Simulation summary

- Si(100)-(2×1), with one H on each dimer atom, loss peak (mostly the Si-H stretch of SiH bonded to three Si) in the infrared difference spectrum (after less before, reacting groups only, field normal to the surface, 20 cm-1 line width) of the step Si-H* + AlMe3 → Si-AlMe2* + CH4, 1.2 nm² cell: r2SCAN+rVV10 (remark: the product may have lower forms) ν̃_harm 2156 cm-1
- α-cristobalite SiO₂(101) surface with 4.9 single silanol groups per nm², gain peak (mostly the O-H stretch of hydrogen-bonded OH bonded to Si) in the infrared difference spectrum (after less before, reacting groups only, field normal to the surface, 20 cm-1 line width) of the step Hf-O-H* + ZrCl4 → Hf-O-ZrCl3* + HCl (earlier: HfCl4 binds at O-H and loses Cl as HCl, then H2O replaces the grafted group's Cl with OH, releasing HCl (three times)), computational cell 1.6 nm² in area: r2SCAN+rVV10 (remark: such values missed their lab check in r2SCAN+rVV10; the product may have lower forms) ν̃_harm 3539 cm-1